{"compound": "Y12Ni6Pb", "space_group": "Im-3", "system": "(310) surface, no spin", "method": "GGA-PBEsol", "surface formation energy [J/m^2]": 1.28}
{"compound": "half-Heusler ScAuSn", "space_group": "F-43m", "system": "(110) surface", "method": "r²SCAN", "surface formation energy [J/m^2]": 1.44}
{"compound": "Mn2Al13", "space_group": "P-1", "system": "(011) surface", "method": "r²SCAN", "surface formation energy [J/m^2]": 1.17}
{"compound": "(110)-oriented AuInI4 surface", "space_group": "P21/m", "method": "r²SCAN+rVV10", "remark": "perhaps lowered by a distortion", "surface formation energy [J/m^2]": 0.12}
{"compound": "(100)-oriented TlSeS surface", "space_group": "C2/c", "method": "r²SCAN+rVV10", "surface formation energy [J/m^2]": 0.21}
{"compound": "(111)-oriented cotunnite-type barium dichloride surface", "method": "r²SCAN", "surface formation energy [J/m^2]": 0.31}
{"compound": "scheelite-type potassium tetraoxotechnetate(VII)", "space_group": "I41/a", "system": "(001) face", "method": "r²SCAN", "surface formation energy [J/m^2]": 0.20}
{"compound": "(20-1)-oriented Ba2Zn(PO4)2 surface", "space_group": "C2/m", "method": "r²SCAN", "surface formation energy [J/m^2]": 0.53}
{"compound": "(10-10)-oriented Co2Ga3 surface", "space_group": "P-3m1", "method": "r²SCAN", "surface formation energy [J/m^2]": 1.43}
{"compound": "(113)-oriented ordered Mg0.5Zn0.5Se surface", "space_group": "P-4m2", "method": "r²SCAN+rVV10", "surface formation energy [J/m^2]": 0.73}
{"compound": "(105)-oriented ThOs2Ge2 surface", "space_group": "I4/mmm", "method": "r²SCAN", "surface formation energy [J/m^2]": 1.54}
{"compound": "(112)-oriented Ca3Pd7As4 surface", "space_group": "C2/m", "method": "r²SCAN", "surface formation energy [J/m^2]": 0.92}
{"compound": "(111)-oriented NaTl2ScF6 surface", "space_group": "Fm-3m", "method": "r²SCAN", "surface formation energy [J/m^2]": 0.40}
{"compound": "CaCu2O2", "space_group": "I41/amd", "system": "(100) surface", "method": "r²SCAN+rVV10", "surface formation energy [J/m^2]": 0.93}
{"compound": "(120)-oriented K3AuGe4 surface", "space_group": "Pmmn", "method": "r²SCAN", "remark": "perhaps lowered by a distortion", "surface formation energy [J/m^2]": 0.32}
{"compound": "(210)-oriented spinel copper thiochromite surface", "method": "r²SCAN", "surface formation energy [J/m^2]": 0.93}